Computed values

We ran r2SCAN on the (Mg$_{\mathrm{Hf}}$ + Zr$_{\mathrm{Hf}}$) complex in baddeleyite-type HfO$_2$ (charge state 0) (remark: such values missed their lab check) and found that its initial-state chemical shift of the oxygen 1s binding energy for one atom 1.2 Å from the centre of the defect, referenced to the perfect lattice is -0.42 eV, its initial-state chemical shift of the oxygen 1s binding energy for one atom 1.5 Å from the centre of the defect, referenced to the perfect lattice is 2.36 eV, its initial-state chemical shift of the oxygen 1s binding energy for one atom 2.1 Å from the centre of the defect, referenced to the perfect lattice is 2.00 eV, its initial-state chemical shift of the oxygen 1s binding energy for one atom 2.4 Å from the centre of the defect, referenced to the perfect lattice is 0.10 eV, its initial-state chemical shift of the oxygen 1s binding energy for one atom 2.6 Å from the centre of the defect, referenced to the perfect lattice is -0.31 eV and its initial-state chemical shift of the oxygen 1s binding energy for one atom 2.8 Å from the centre of the defect, referenced to the perfect lattice is 0.01 eV.
When oxygen vacancy with incorporated hydrogen near the interface between amorphous La$_2$O$_3$ and the amorphous HfO$_2$ beneath it (a-HfO$_2$ side of interface 1, d = 0.5 Å) is calculated with TASK (remark: one site in one model; one charge is only metastable; the glass itself may hold the carrier; the passivant doesn't stay bonded at the defect; includes a wider rearrangement of the stack; the same calculation in HSE06 missed its lab check), the thermodynamic charge-state transition energy (+2/+1) measured from the valence band top of amorphous La$_2$O$_3$ is -0.12 eV.
We ran RPBE on r²SCAN geometries on Be migration by the vacancy mechanism in TiSi in Pnma (on Si's site, paired with a vacancy of Si, axes b < c < a) (remark: not checked against measurements) and found that its vacancy–solute binding energy, positive for attraction is -0.07 eV.
We ran r2SCAN on the (Va$_{\mathrm{Ge}}$ + Va$_{\mathrm{Ge}}$) complex in zinc-blende Si$_{0.5}$Ge$_{0.5}$ (ordered alloy, total magnetic moment 0 μB for q = 0 and 1 μB for q = -1) (remark: the same atoms are lower as another defect; the spin is unsure; may be a broken-symmetry spin state; such values missed their lab check) and found that its E$_{rel}$ (q = 0, from the q = -1 geometry) is 0.09 eV, its Huang–Rhys factor S for relaxation in charge state 0 from the geometry of charge state -1 is 5.9, its effective phonon frequency ħΩ for charge state 0 in the 0/-1 configuration coordinate diagram is 15 meV, its E$_{rel}$ (q = -1, from the q = 0 geometry) is 0.14 eV, its Huang–Rhys factor S for relaxation in charge state -1 from the geometry of charge state 0 is 8.0 and its effective phonon frequency ħΩ for charge state -1 in the 0/-1 configuration coordinate diagram is 18 meV.
We ran RPBE ΔSCF on r²SCAN+rVV10 geometries on a Cl atom (bonded to Ta) of intact adsorbed TaCl5 on bare Co(0001) surface (surface coverage 1.19 nm⁻²) (remark: its lab check passed, but had no case like this; a charge-transfer final state, so the main line may lie higher) and found that its E$_B$(Cl 2p3/2) (E$_F$ = 0, calibrated to one experimental line) is 197.81 eV.
When interstitial Ti diffusion in C-type Y$_2$O$_3$ (path: the lowest for long-range travel, charge +4) is calculated with r2SCAN (remark: depends on the cell's size; not checked against measurements), the migration energy barrier is 1.95 eV, the migration volume (positive if pressure raises the barrier) is -1.4 Å³, the biaxial strain sensitivity of the activation energy for migration, (001) plane, tension positive, signed minimum over orientations is -186 meV/%, the dE_m/dε for in-plane biaxial strain, (001) plane (ε > 0 in tension, max. over orientations) is 142 meV/%, the lowest (signed) strain coefficient of the migration energy among orientations, under uniaxial tension along [110] is -166 meV/% and the highest change in migration barrier per unit tensile strain over all orientations, uniaxial stress along [110] is 152 meV/%.
When polar orthorhombic (Pca21) HfO2 with In on 6.25% of the cation sites and compensating vacancies on 1.56% of the O sites ((111) film at +2% biaxial strain, one quasi-random Hf30In2O63 cell, uniform polarization reversal with oxygen crossing the cation planes, through Pbcm) is calculated with LDA (remark: not checked against measurements), the polarization switching barrier is 197.8 meV per formula unit, the energy offset of the reversed-polarization state from the starting state, without dopant migration is 13.9 meV per formula unit and the spontaneous polarisation along c, taken as half the switched charge is 70.4 μC/cm².
When the reaction NiCp(NO)* → Ni(Cp)* + NO* on Si-terminated NiSi2(111) precovered with 15.6 Ni per nm² (1.15 nm² cell) is calculated with r²SCAN+rVV10//rev-vdW-DF2 (remark: the same calculation in rev-vdW-DF2 missed its lab check on clean surfaces' barriers), the forward activation barrier from the adsorbed reactant is 0.97 eV and the transition-state level on the energy profile, with the gas-phase reactant as zero is -2.05 eV.